compound & system & functional & remark & result \\
\hline
amorphous HfO$_{2}$ with 6.7 OH/nm² & reaction [C5H13O2Si]* + Ru(tmm)(CO)3 → [C5H13O2Si]Ru(tmm)(CO)2* + CO (Ru(tmm)(CO)3 = tricarbonyl(trimethylenemethane)ruthenium) at a full inhibitor layer of trimethoxy(propyl)silane (bound by Si(nPr)(OMe)3 + H* → SiC5H13O2* + CH4O; 2.5 per nm²), 1.19 nm² supercell & ωB97M-V//r2SCAN+rVV10 & not checked against measurements; one patch of a glass that a learned potential made & E$_{TS}$ − E(separated reactants) 1.08 eV; transition-state energy relative to the adsorbed state 1.67 eV; reaction energy with the products still adsorbed, referenced to the separated reactants 0.80 eV; reaction energy from the separated reactants to the separated products 0.82 eV \\
*AlH$_{2}$I → *AlHI + *H on Al$_{3}$Ti(110) (Al-terminated) & - & harmonic transition-state theory on RPBE//rev-vdW-DF2 & - & log10 of the forward rate constant in s⁻¹ at 200 °C 9.7; log10 of the forward rate constant in s⁻¹ at 300 °C 10.4; log10 of the forward rate constant in s⁻¹ at 400 °C 10.9; log10 of the reverse reaction rate per site in s⁻¹ at unit coverages and 300 °C 10.9; reactive sticking coefficient at 300 °C (log10) 0.0 \\
oxygen vacancy in amorphous Ga–Zn–O (Ga:Zn = 1:2) & N = 156 atoms, sample 4 & HISS & a learned potential made the glass; not checked against measurements; the highest saddle's energy is only estimated & E$_{m}$ (long-range, from the deepest site), q = +2 2.05 eV \\
gas-phase electron-impact dissociative ionization e + CH$_{3}$Cl → CH$_{3}$⁺ + Cl + 2e & - & B2GP-PLYP-D3(BJ)//ωB97X-D3(BJ) & this method's mean absolute error is over its lab check's limit & thermochemical threshold at 0 K 13.21 eV \\
a-In–Ga–Zn–O with cation ratio In:Ga:Zn = 10:1:1 & O atom (bonded to 3 In and 1 Zn at 2.01 to 2.26 Å), quenched, defect-free, sample ID 4 & HSE06 on r2SCAN geometries & such values missed their lab check; a learned potential made the glass & ¹⁷O quadrupole coupling C_Q (eQV_zz/h) -2.80 MHz \\
the third transition state in the aqueous cleavage of the Si-O bond of Si(OH)3-OSiH3 (a cluster model of SiO2) by NH2OH (by its O) & 3 further explicit waters, etchant at 1 mol/L, associative path; at this point: Si-O breaks & B3LYP-D4/C-PCM & - & Si–O_LG distance (LG: leaving group) 2.223 angstrom; modulus of the imaginary frequency ω$_{i}$ 122 cm-1 \\
the reaction MoF5* + SiH3* → MoF4* + SiH3F* on Mo(110) & - & optB88-vdW//rev-vdW-DF2 & this method puts whole depositions too far uphill & energy of reaction with all species adsorbed separately -0.77 eV \\
oxygen vacancy with incorporated sulfur near the interface between amorphous Al$_{2}$O$_{3}$ and the amorphous InGa$_{3}$Zn$_{2}$O$_{8}$ beneath it & 0.7 angstroms inside the Al$_{2}$O$_{3}$ (amorphous) from interface 1 & HISS & one site in one model; not checked against measurements & detachment energy of sulfur as a free atom, with the charge state staying at 0 5.60 eV \\
third transition state in the aqueous cleavage of the Si-O bond of SiF3-OGe(OH)3 (a cluster model of SiGe's oxide) by OH⁻ & 3 further explicit waters, etchant at 1 mol/L, associative path; at this point: 3 H transfers & B3LYP-D4/C-PCM & - & Si–O_LG distance (LG: leaving group) 1.826 angstrom; modulus of the imaginary frequency ω$_{i}$ 656 cm-1 \\
dehydrated a-SiO$_{2}$ (1.4 free OH nm⁻², strained and exposed Si) & reaction O-H* + SiMe3(NMe2) → O-SiMe3* + HNMe2 (SiMe3(NMe2) = (dimethylamino)trimethylsilane), 1.45 nm² supercell & ωB97M-V//r2SCAN+rVV10 & not checked against measurements; one patch of a glass that a learned potential made; the slab has a lower form & reaction energy with the products still adsorbed, referenced to the separated reactants -1.58 eV; reaction energy from the separated reactants to the separated products -1.06 eV; energy required to desorb the gaseous product 0.52 eV \\
gas-phase reaction SiCl3OCH(CH2N(CH3)2)(CH3) → SiCl3OCH(CH2NCH3)(CH3) + CH3 & - & ωB97M(2)//PBE0-D3(BJ) & not checked against measurements & ΔH_298K of reaction 328.0 kJ mol⁻¹ \\
dicobalt hexacarbonyl tert-butylacetylene adsorbed on bare anatase TiO2(101) & molecular adsorbate, areal density 0.52 nm⁻² & HSE06-D3//r2SCAN+rVV10 & not checked against measurements & E$_{ad}$ (negative values indicate attraction to the surface) -1.41 eV \\